First-principles data

PBEsol run on BaSn2S3 (I4/mmm) finished: k (193 nm) = 1.833
PBEsol run on LiSr2NSe (P4/mmm, #123) finished: k (193 nm) = 1.576
WC run on CsRbHgTe (F-43m, #216) finished: k (193 nm) = 2.246
PBEsol run on Li2SrPbAs2 (P-3m1) finished: k (193 nm) = 1.900